Calculated properties

Within rev-vdW-DF2, RuCl4 adsorbed on the Ru/Si-terminated (110) facet of RuSi with CsCl-type structure at an Si precoverage of 14.4 per nm² (periodic surface cell of 0.97 square nanometres) is found to have a minimum bond length from adsorbed-species ruthenium to surface silicon of 2.41 angstrom, a minimum bond length from adsorbed-species chlorine to surface silicon of 2.31 angstrom and a r_max(Ru–Cl), adsorbate-internal bonds of 2.41 angstrom.

the gas-phase reaction [InMe2(OAc)]2 → 2 InMe2(OAc) was studied in a collision-limit estimate on ωB97M(2)//PBE0-D3(BJ) (remark: not checked against measurements), where its log10 of an upper bound on the high-pressure rate constant in s⁻¹ at 200 °C equals 10.1, its log10 of an upper bound on the high-pressure rate constant in s⁻¹ at 300 °C equals 11.8 and its log10 of an upper bound on the high-pressure rate constant in s⁻¹ at 400 °C equals 13.0.

Within r²SCAN, a Ni substitutional on Ge (Ni_Ge) in rutile germanium oxide (net magnetization 1 μB (q = -1), 2 μB (q = -2)) (remark: such barriers missed their lab check, and real ones can be far lower) is found to have a classical e⁻ capture barrier (CCD curve crossing, q_initial = -1) of 0.01 eV, an electron capture barrier from Marcus theory (initial charge state -1) of 0.01 eV, a classical barrier for hole capture at charge state -2 (configuration-coordinate diagram) of 0.24 eV and a Marcus barrier for valence-band hole capture by the -2 charge state of 0.19 eV.

Within r²SCAN on r²SCAN+rVV10 geometries, a surface Hf atom (bonded to 5 O and F, and to Cl of the adsorbate; 3.4 Å below the adsorbate-free surface's top heavy atom) beside intact adsorbed AlCl3 on amorphous HfO2 with 6.7 F per nm² (coverage 0.84 per nm²) (remark: one small patch, and a learned potential made the glass; the surface is metastable, as it has a lower form) is found to have a net Bader charge of the hafnium atom in the ground state of 2.61 e and a Q_Bader of Hf (final state, incl. core-hole charge) of 2.75 e.

Within HSE, Ge on La's site next to Si on La's site in hexagonal La2O3 (P-3m1) (charge -1, spin 1/2, about C1 symmetry, nucleus: Ge with 2 O at 1.91 to 1.95 Å, part of the defect and with the most spin) (remark: this charge is never the stable one) is found to have a C_Q(⁷³Ge) of -50.0 MHz, an electric field gradient asymmetry parameter of 0.58, a net unpaired spin inside the atomic Voronoi polyhedron of 0.518 electrons, a p-orbital spin population in the atom's PAW sphere of 0.236 electrons and a d-orbital spin population in the atom's PAW sphere of 0.004 electrons.

the aqueous cleavage of the B-O bond of BF2-OSi(OH)3 (a cluster model of borosilicate glass) by H2F3⁻ (3 further explicit waters, etchant at 1 mol/L, associative path) was studied in ωB97M-V/SMD//B3LYP-D4 (remark: this method missed its lab check; no saddle was found, so a constrained structure stands in for it), where its Gibbs energy change at 25 °C on going from the separated reactants to transition state 1 (B-O formation accompanied by 2 H transfers) equals 13.9 kJ mol⁻¹.

the elementary step Al(C2H5)2I* → Al(C2H5)2* + I* on the Al/Cu-terminated η2-CuAl(001) surface, with cell axes ordered b < c < a was studied in harmonic transition-state theory on RPBE//rev-vdW-DF2 (remark: the saddle has no imaginary mode on a rigid slab), where its log10 of the rate constant of the forward reaction in s⁻¹ at 200 °C equals 9.1, its log10 of the rate constant of the forward reaction in s⁻¹ at 300 °C equals 9.8, its log10 of the rate constant of the forward reaction in s⁻¹ at 400 °C equals 10.2, its common logarithm of the rate constant of the back reaction in s⁻¹ per site, at 300 °C and unit coverages equals 9.5 and its log10 γ at 300 °C, γ = reaction probability per gas-surface collision equals -2.7.

Within r²SCAN+rVV10, a ferroelectric Pca2_1 Hf0.5Zr0.5O2(001) film sandwiched between W(110) electrodes under short-circuit conditions (8 cation planes thick, ordered alloy, bcc W strained to fit the film, abrupt single-domain model, polarization counted from cubic fluorite, polarized from bottom to top, with one O moved from the film's outermost layer into the electrode at the bottom interface, one per 79 Å², neutral cell) (remark: not checked against measurements) is found to have an electrons transferred from defect to bottom-electrode atoms (Bader) of -0.18 and a distance the moved O sits past the electrode's first metal plane of 0.65 angstrom.

Within DD-r²SCAN, a defect pair of the H interstitial and a C substitutional on O (H_i–C_O) in ordered Hf0.5Zr0.5O2 (Pc, #7) (at an O site coordinated by 2 Hf and 1 Zr (mean distance 2.11 Å), magnetic moment 1 μB in charge state +2 and 0 μB in charge state +1, metastable configuration in charge state +1) (remark: it has rearranged away from the named sites; one charge is never the lowest (negative U); the host also self-traps holes; such values missed their lab check) is found to have an emission linewidth at 0 K for hole capture by the +1 charge state of 0.55 eV.

solution-phase (water) cleavage of Si-H in cluster SiH(CH3)2-H representing H-rich SiC or SiCO, by OH⁻ (extra explicit waters: 3, etchant: 1 M, mechanism: associative) was studied in ωB97M-V/C-PCM//B3LYP-D4 (remark: this method missed its lab check; in ωB97M-V/SMD it lies below a neighboring minimum, so is no barrier from that side), where its Gibbs free energy change at 25 °C from the isolated reactants to the third transition state (transfer of hydrogen) equals 28.4 kJ mol⁻¹.

the decomposition of adsorbed Ru(acac)3 to adsorbed Ru(acac)2 and adsorbed acetylacetonate on the ruthenium (0001) surface precovered with 15.7 zinc atoms per square nanometer (1.59 nm² cell, acac: acetylacetonate) was studied in harmonic transition-state theory on rev-vdW-DF2 (remark: this method missed its lab check on clean surfaces' barriers; DFT didn't follow the whole path; may be too fast, as any rise to the separated fragments isn't counted), where its log10 of the rate constant of the forward reaction in s⁻¹ at 200 °C equals 4.4, its log10 of the rate constant of the forward reaction in s⁻¹ at 300 °C equals 5.7, its log10 of the rate constant of the forward reaction in s⁻¹ at 400 °C equals 6.5 and its log10 γ at 300 °C, γ = reaction probability per gas-surface collision equals -9.3.

the reaction IrCp(CO)2* + O* → Ir(cyclo[CCHCHCHCH])(CO)2* + OH* on Ir(111) precovered with 5.0 O per nm² (periodic surface cell of 1.61 square nanometres) was studied in RPBE//rev-vdW-DF2 (remark: the clean surface's cell may differ in width), where its change in transition-state energy from the clean surface, with both energies relative to the gas equals 1.05 eV.

Within binary-encounter-Bethe (BEB) theory on G0W0 levels//ωB97X-D3(BJ), gaseous Zn(OSiMe3) (name: (trimethylsiloxo)zinc) (remark: not checked against measurements) is found to have a Maxwellian EII rate coefficient at kT_e = 2 eV of 4.9e-16 m³/s, a Maxwellian EII rate coefficient at kT_e = 3 eV of 3.8e-15 m³/s, a Maxwellian EII rate coefficient at kT_e = 5 eV of 2.4e-14 m³/s and a Maxwellian EII rate coefficient at kT_e = 10 eV of 1.3e-13 m³/s.

MoH2Cp2 adsorbed on Mo(110) precovered with 1.7 (Cp) per nm² (periodic surface cell of 1.75 square nanometres) was studied in r²SCAN+rVV10//rev-vdW-DF2 (remark: the same calculation in rev-vdW-DF2 missed its lab check on clean surfaces; an adsorbate's ring lies on the surface, and has nearly left its metal; an adsorbed state may be short-lived; it may split as it lands), where its ΔE_ads relative to the clean surface (positive = weaker adsorption) equals 0.42 eV.

A Zn atom (bonded to 4 O; to 5 O without the defect; 3.19 Å from the defect) at an O vacancy holding one H (charge +1; as H on metal; the missing O was bonded to 1 In and 2 Ga; nearest metals Ga at 1.6 Å, Ga at 2.8 Å, In at 2.8 Å, In at 2.9 Å and Zn at 3.2 Å) in amorphous indium gallium zinc oxide with an atomic ratio of In:Ga:Zn = 1:2:1 was studied in r²SCAN (remark: such values missed their lab check; a learned potential made the glass), where its C_Q (e²qQ/h) of ⁶⁷Zn equals 17.8 MHz and its quadrupolar asymmetry parameter η_Q equals 0.71.

An O atom (neighbours Ga at 2.02 Å (which has 5 O), In at 2.07 Å (5 O), In at 2.11 Å (5 O), Ga at 2.20 Å (5 O); 2.73 Å from the defect) at an O vacancy (charge 0; the missing O was bonded to 2 In and 2 Ga; nearest metals Ga at 1.5 Å, In at 1.9 Å, In at 2.3 Å, Ga at 2.5 Å and Ga at 3.4 Å) in indium gallium oxide (amorphous, 1 In per 2 Ga) (1 eV line broadening, absolute energy scale set by the measured peak of ZnO) was studied in r²SCAN with a full core hole (remark: such values missed their lab check; a learned potential made the glass), where its oxygen K-edge XAS onset (0.25 Mb cross-section threshold) equals 531.45 eV, its center of gravity of the O K-edge absorption from 528 to 548 eV equals 538.97 eV, its X-ray absorption peak energy E_p (O K edge, 1st of 4 peaks) equals 532.8 eV, its O K-edge photoabsorption peak location (no. 2 of 4) equals 534.7 eV, its position of the 3rd of 4 oxygen K-edge X-ray absorption peaks equals 541.0 eV and its location of the 4th of 4 maxima in the O K-edge absorption cross-section equals 544.5 eV.